Computed values

HSE predicts that a (001)-oriented surface of Cd2GeP4 [No. 62] (2 P termination above 2 Cd, from the bulk band edges) has an E_vac − E_CBM of 3.85 eV.

HSE gives a (001)-oriented surface of Han blue (BaCuSi4O10) (half a layer of Ba termination above CuO4, from the bulk band edges) an E_vac − E_CBM of 0.38 eV.

HSE gives a (10-10)-oriented surface of BaGaO7ScZn3 [No. 186] (2 O termination above BaZnScO, from the bulk band edges) an E_vac − E_CBM of 2.30 eV.

r2SCAN+U predicts that a (110)-oriented surface of β-lithium hexafluorotitanate(III) (F (out of 4 F) termination above Li, from the bulk band edges) has an E_vac − E_CBM of 2.74 eV.

r²SCAN predicts that a (100)-oriented surface of KBrO4 (potassium perbromate) [No. 62] (O termination above K, from the bulk band edges) has an E_vac − E_CBM of 3.28 eV.

HSE predicts that a (0001)-oriented surface of BiSe3Si [No. 148] (3 Se termination above Si, from the bulk band edges) has an E_vac − E_CBM of 4.27 eV.

r²SCAN gives a (10-10)-oriented surface of ordered CuGa0.5Al0.5O2 [No. 164] (CuO2 termination above GaAl, from the bulk band edges) an E_vac − E_CBM of 3.54 eV.

HSE gives a (110)-oriented surface of Lu2O3 (lutetia) [No. 206] (O termination above LuO, from the bulk band edges) an E_vac − E_CBM of 0.75 eV. Experimentally, Lu2O3 (Ia-3) has an electron affinity of 2 eV.

r2SCAN+rVV10 gives a (001)-oriented surface of Sb2S3 (antimony sulfide) [No. 2] (S termination above S and Sb, from the bulk band edges) an E_vac − E_CBM of 3.69 eV.

HSE predicts that a (001)-oriented surface of CaFe3O5 [No. 63] (half a layer of Fe termination above O, from the bulk band edges) has an E_vac − E_CBM of 2.85 eV.

HSE gives a (110)-oriented surface of AsBePSi [No. 24] (BeSiP2 termination above BeSiAs2, from the bulk band edges) an E_vac − E_CBM of 4.22 eV.

r²SCAN gives a (10-3)-oriented surface of ErLaS3 [No. 11] (S termination above Er, ErS, LaS and S, from the bulk band edges) (remark: 4f levels left out) an E_vac − E_CBM of 4.48 eV.